| crystal | symmetry | case | theory | result |
|---|---|---|---|---|
| CdSe | R3m | -1% uniaxial strain along [1-100] | PBEsol | energy relative to the unstrained cell 0.375 meV/atom; uniaxial stress, positive in tension -0.420 GPa |
| Fr2KInH2F4 | I4/mmm | - | PBEsol | bulk modulus 30 GPa |
| AgMg₂GaSe₄ | I4̄2m | - | r2SCAN | volume 25.6 Å³ per atom |
| HfScTa₂Ga₂ | Imma | - | SG4 | density of states within about 0.4 eV of the Fermi level 0.772 states/eV per atom |